Relaxed structures from a DFT study of the aqueous cleavage of the In-O bond of [In(OH)3-OSi(OH)3]⁻ (a cluster model of a silicate of In) by HF; 3 further explicit waters

They can include metastable forms and fragments. Learned potentials proposed many of the starting structures.

The products' complex (1 F, 13 H, 1 In, 10 O and 1 Si atoms, charge -1, singlet), relaxed in B3LYP-D4 in a continuum of water:
26
pbc="F F F"
O 0.884 2.95 -0.519
Si 2.181 1.967 -0.361
O 3.55 2.846 -0.605
O 2.229 0.826 -1.532
O 2.23 1.304 1.133
In -1.275 -0.294 0.124
O 0.098 -0.684 -1.498
O -1.386 1.83 0.036
O -2.867 -0.319 1.883
F -2.98 -0.654 -1.025
O -1.348 -2.592 0.586
O 0.709 -3.209 -1.029
O 0.195 -0.211 1.647
H -0.026 2.54 -0.311
H 3.718 3.594 -0.014
H 1.416 0.224 -1.564
H 0.485 -1.105 1.878
H -2.06 2.1 -0.605
H -0.607 -2.996 0.055
H -2.163 -2.999 0.252
H 1.449 0.693 1.37
H -0.366 -0.608 -2.345
H 1.567 -3.25 -0.581
H 0.585 -2.245 -1.286
H -2.53 0.151 2.664
H -3.689 0.141 1.647
